Calculated properties

Calculations on Sn₃Ge₄Se₄Te₃ (space group R3m, no. 160) (under biaxial strain of +1.6% in the (0001) plane) with DFT (PBEsol) yield a (0001) out-of-plane strain of -1.713 %.